1. amorphous In-Ga-Zn oxide (In:Ga:Zn = 3:1:2), O atom (bonded to 3 In; 2.15 Å from the defect) at an O vacancy (charge +2; the missing O was bonded to 1 In and 2 Zn; nearest metals Zn at 2.2 Å, In at 2.6 Å, Zn at 2.9 Å, Zn at 3.2 Å and In at 3.2 Å): LAK on r²SCAN geometries (remark: such values missed their lab check; a learned potential made the glass) quadrupole coupling C_Q of ¹⁷O 4.17 MHz
2. gas-phase dissociative ionization e⁻ + GaH2(NEtMe) → GaH2 + NEtMe⁺ (rearranged) + 2 e⁻: CCSD(T)//ωB97X-D3(BJ) (remark: not checked against measurements) thermochemical threshold energy at 0 K 8.76 eV
3. NH3 on Ru(0001) at an initial Cp coverage of 1.3 nm⁻², surface cell area 1.59 nm²: rev-vdW-DF2 net Bader charge on the adsorbate 0.11 e, work function change on adsorption -0.41 eV, highest harmonic wavenumber of the adsorbate 3425 cm-1
4. o-HfO2 (Pca2_1, #29), B at the O position, site 4a, local environment Hf: 3, O: 1, mean bond length at the site 2.21 Å: r²SCAN unpaired electrons (charge -3) 0.0, local moment on the B atom (charge +2, in its PAW sphere) 0.25 μB, local moment on the B atom (charge 0, in its PAW sphere) 0.28 μB
5. the reaction CH2CH* → C2H2* + H* on Si-terminated hexagonal MoSi2(10-11): rev-vdW-DF2 (remark: the saddle has no imaginary mode on a rigid slab; the barrier may be too low, as DFT didn't follow the whole path) C-H distance in the transition state (breaking bond) 1.84 Å, net Bader charge on the adsorbate in the transition state -1.99 e, zero-point correction to the forward barrier -0.19 eV
6. hexagonal Lu3NiGa5 intermetallic (P-62m, #189), r²SCAN geometry: HSE06 + Boltzmann transport with a constant mean free path (remark: not checked against measurements) transverse orbital magnetoresistance Δρ/ρ (averaged over three axes, with field times mean free path at 100 T nm) 2.5 %, transverse orbital magnetoresistance Δρ/ρ (averaged over three axes, with field times mean free path at 1000 T nm) 72 %, longitudinal orbital magnetoresistance Δρ/ρ (averaged over three axes, with field times mean free path at 100 T nm) 1.0 %, longitudinal orbital magnetoresistance Δρ/ρ (averaged over three axes, with field times mean free path at 1000 T nm) 19 %
7. homonuclear pair of neutral rubidium atoms in isolation, energies in the center-of-mass system, collision at zero impact parameter, lowest state found: scalar-relativistic MP2 (remark: not checked against measurements) distance of closest approach (at 1 eV) 2.670 Å, distance of closest approach (at 3 eV) 2.315 Å, distance of closest approach (at 10 eV) 1.928 Å, distance of closest approach (at 30 eV) 1.575 Å, distance of closest approach (at 100 eV) 1.202 Å, distance of closest approach (at 300 eV) 0.894 Å
8. a-InGaZnO4 model prepared by cooling at 270 K/ps, Ga atom (bonded to 4 O; 3.94 Å from the defect) at an O vacancy (charge 0; the missing O was bonded to 2 In and 1 Ga; nearest metals In at 1.7 Å, In at 1.8 Å, Ga at 2.4 Å, Ga at 3.5 Å and In at 3.7 Å): r²SCAN (remark: not checked against measurements; a learned potential made the glass; includes a lasting rearrangement of the glass; with the core hole its sign may differ) initial-state Ga 1s binding-energy shift (relative to its element's mean in the defect-free film) -0.19 eV, initial-state Ga 1s binding-energy shift (relative to the same atom without the defect) -0.04 eV
9. α-cristobalite SiO2(101) surface with a single-silanol density of 4.9 nm⁻², reaction O-SiMe2(NMe2)* + H2O → O-SiMe(NMe2)(OH)* + CH4 (co-reactant's ligand exchange; following O-H* + SiMe2(NMe2)2 → O-SiMe2(NMe2)* + HNMe2; the grafted Si is bonded to one O of the surface), 1.63 nm² surface cell: RPBE//r²SCAN+rVV10 (remark: not checked against measurements) adsorption energy before reaction (negative if bound) -0.36 eV, reaction energy (from the separated reactants to the separated products) -1.20 eV, reaction energy (from the separated reactants to the separated products, at the best site found) -1.19 eV, reaction energy (from the separated reactants to the adsorbed products, before desorption) -1.13 eV, desorption energy of the gaseous product -0.08 eV
10. Si adatom on Al-terminated RuAl(100): r²SCAN+rVV10//rev-vdW-DF2 (remark: the same calculation in rev-vdW-DF2 missed its lab check) formation energy (against SiH4(g) and H2(g)) 0.21 eV
11. gas-phase dissociation SnH3(OSiMe3)⁺ → SnH2(OSiMe3) + H⁺: ωB97M-V//ωB97X-D3(BJ) (remark: not checked against measurements) dissociation energy at 0 K 7.74 eV
12. amorphous Al2SiO5 with one added Cu atom, E_F at midgap: DD-PBE0 on r²SCAN geometries (remark: not checked against measurements; a learned potential made the glass) most stable charge state 1 e
13. monoclinic P21/c ZrO2 with 6.25% cation-site Ag doping and 4.69% of O sites vacant for charge compensation, stress-free, Zr30Ag2O61 SQS supercell, one configuration: DFT-LDA (remark: not checked against measurements) calculated band gap (counting any defect levels) 2.16 eV
14. wurtzite AlN (P63mc), As on N's site, in its lowest form at each charge: HSE (remark: the spin is unsure; not checked against measurements) transition level above the valence band top at a hydrostatic volume change of -1.5% (+2/+1) 0.599 eV, transition level above the valence band top at a hydrostatic volume change of +1.5% (+2/+1) 0.578 eV, transition level above the valence band top at +2% biaxial strain in the (001) plane (+2/+1) 0.341 eV, transition level above the valence band top at -1% strain under uniaxial stress along [100] in the most favourable orientation (+2/+1) 0.692 eV, transition level above the valence band top at +1% strain under uniaxial stress along [100] in the most favourable orientation (+2/+1) 0.578 eV
15. gas-phase reaction MoO2HI → MoO2 + HI: ωB97M(2)//PBE0-D3(BJ) (remark: not checked against measurements) reaction enthalpy at 298 K 320.9 kJ/mol
16. diamond cubic Si (Fd-3m, #227), Na–In complex (Na_i–In_Si), lowest formation energy configuration for each q: HSE change in formation energy at a hydrostatic volume change of -1.5% (charge 0) 229 meV, change in formation energy at a hydrostatic volume change of +1.5% (charge 0) -223 meV, change in formation energy at -2% biaxial strain in the (001) plane in the most favourable orientation (charge 0) 388 meV, change in formation energy at +2% biaxial strain in the (001) plane in the most favourable orientation (charge 0) -370 meV, change in formation energy at -1% strain under uniaxial stress along [110] in the most favourable orientation (charge 0) 80 meV, change in formation energy at +1% strain under uniaxial stress along [110] in the most favourable orientation (charge 0) -96 meV
17. cubic InAs (indium arsenide) (F-43m, #216), under uniaxial tension along [111], all other stress components relaxed: r²SCAN (remark: not checked against measurements) engineering tensile strain at the peak stress 16.4 %
18. adsorbate-free CuO(111), top Cu atom (originally bonded to 3 O) carrying 2 hfac (the surface has 2 H on its O atoms), 1.39 nm² surface cell: r²SCAN+rVV10 (remark: a state may be metastable; crowded by its periodic images; r2SCAN+rVV10 distorts this crystal's cell) Bader charge of the Cu atom 1.06 e, total Bader charge of the ligands -1.61 e, outward displacement of the Cu atom 0.32 Å, length of the Cu atom's shortest bond to the surface 1.93 Å, number of the Cu atom's remaining bonds to the surface 2
19. Zr at the Σ5 (310)[001] symmetric tilt grain boundary in bcc Mo, one solute atom per 0.78 nm²: r²SCAN (remark: not checked against measurements) free-surface segregation energy from a substitutional site in bulk Mo (negative if bound) (solute at its most stable site on either fracture surface) -1.32 eV
20. clean (0001) surface of the β polymorph of Si3N4, band of the C-H stretch of CH3 bonded to N (the 3rd highest in wavenumber of 3 such; one mode per cell) at the reacting site after the step Hf(NEtMe)4 → Hf(NEtMe)3* + NEtMe*, cell area 1.5 nm²: GGA-PBEsol (remark: not checked against measurements; the product may have lower forms; rough, from few k-points) infrared intensity (per cell, summed over both in-plane directions) 99 km/mol
21. the gas-phase reaction Co(C2H4)(CO)2(NO) → Co(C2H4)(CO)(NO) + CO: a collision-limit estimate on ωB97M(2)//PBE0-D3(BJ) (remark: not checked against measurements; the functionals disagree widely; far from the other functionals) log10 of an upper bound on the high-pressure rate constant in s⁻¹ (200 °C) -2.5, log10 of an upper bound on the high-pressure rate constant in s⁻¹ (300 °C) 1.0, log10 of an upper bound on the high-pressure rate constant in s⁻¹ (400 °C) 3.5
22. amorphous In-Ga mixed oxide with a molar In-to-Ga ratio of 1:2, O atom (bonded to 1 In and 2 Ga; 3.22 Å from the defect) (the higher in shift of 2 such) at an O vacancy holding one H (charge +1; as H on metal; the missing O was bonded to 1 In and 2 Ga; nearest metals Ga at 1.9 Å, Ga at 2.0 Å, In at 2.3 Å, In at 3.3 Å and Ga at 3.5 Å): r²SCAN (remark: not checked against measurements; a learned potential made the glass; without the cell's charged background, about 0.2 eV higher per unit of positive charge; with the core hole its sign may differ) initial-state O 1s binding-energy shift (relative to its element's mean in the defect-free film) -0.20 eV, initial-state O 1s binding-energy shift (relative to the same atom without the defect) -0.01 eV
23. amorphous In-Ga mixed oxide with a molar In-to-Ga ratio of 3:1, In atom (with a share of the trapped electrons; neighbours O at 2.04, 2.11 and 2.16 Å; nearest metal In at 2.84 Å; 3.18 Å from the defect) at interstitial H (charge -1; as a hydroxyl; nearest metals In at 2.6 Å, In at 2.6 Å, In at 2.7 Å, Ga at 2.8 Å and Ga at 2.9 Å): r²SCAN (remark: such values missed their lab check, which had only other elements; a learned potential made the glass; it may ionize in a larger cell; metals trap two of the electrons, and in HSE06 such forms are almost never as stable as charge +1) quadrupole coupling C_Q of ¹¹⁵In 283 MHz, field-gradient asymmetry η 0.41
24. unsupported (-111) nanosheet comprising 2 cationic layers of m-ZrO2 (P21/c), clean surface: r²SCAN+rVV10 (remark: not checked against measurements) spacing between cation layers 1 and 2 (counted from the surface, mean of both faces) 3.186 Å
25. gas-phase reaction cyclo[CH(SiH3)CHCHCHCH] → cyclo[C(SiH2)CHCHCHCH] + H2: optB88-vdW//PBE0-D3(BJ) (remark: the same calculation in ωB97M-V missed its lab check on main-group barriers) activation enthalpy at 298 K (one step) 278.9 kJ/mol
26. gas-phase dissociation Ni(OH)(Me-amd)⁻ → Ni(Me-amd)⁻ (rearranged) + OH, Me-amd: N,N'-dimethylacetamidinato: ωB97M-V//ωB97X-D3(BJ) (remark: not checked against measurements; the double hybrid and the other functionals disagree; spin-contaminated; lacks the spin-orbit correction) dissociation energy at 0 K 4.31 eV
27. (2×1) phase of Cl-capped Si(001), reaction AsH3(g) + Cl* → AsH2* + HCl(g) (exchange with a surface group; the two bonds swap partners) at a surface Ge atom next to Si, 2.36 nm² supercell: RPBE//r²SCAN+rVV10 (remark: not checked against measurements) activation barrier (from the adsorbed state) 1.57 eV, transition-state energy (relative to the separated reactants) 1.65 eV, reverse barrier (from the adsorbed products) 0.56 eV
28. Al substituting for one Ir atom at a depth of 3.8 Å in Ir(100): rev-vdW-DF2 (remark: the real surface reconstructs, unlike this one) height of Al above the clean surface's top atoms -3.79 Å, displacement of Al from the lattice site 0.02 Å, distance from Al to the nearest Ir 2.71 Å, Bader charge of Al 2.11 e, largest displacement of a host atom 0.02 Å
29. gaseous InMe2(dmae), name: (2-dimethylaminoethoxo)dimethylindium: r²SCAN-D4//ωB97X-D3(BJ) (remark: not checked against measurements) vertical ionization energy 7.67 eV, adiabatic ionization energy 7.57 eV
30. interstitial H in amorphous In-Ga-Zn oxide (In:Ga:Zn = 2:2:1), mean over sites: r²SCAN + transition-state theory (remark: a learned potential made the glass; not checked against measurements; in r2SCAN it would probably ionise first at some sites) log10 of the lowest-barrier hop's rate per second (charge -1, H moves among the metals, at 100 °C) 4.6, log10 of the lowest-barrier hop's rate per second (charge -1, H moves among the metals, at 250 °C) 7.0, log10 of the lowest-barrier hop's rate per second (charge -1, H moves among the metals, at 400 °C) 8.4
31. AgCl in its bulk form (Fm-3m), etch reaction AgCl(s) + SMe2(g) → AgCl(SMe2)(g): ωB97M-V//r²SCAN+rVV10 (remark: only r2SCAN+rVV10 has a lab check's verdict) overall reaction energy per atom removed 1.07 eV
32. Ge(110) surface with H termination, reaction SiH2(g) + H* → SiH3* (insertion in a surface bond) at a surface Ge atom, 1.36 nm² surface cell: ωB97M-V//r²SCAN+rVV10 with a CCSD(T) cluster correction (remark: not checked against measurements; a structure isn't fully relaxed) reaction energy (from the separated reactants to the product) -2.82 eV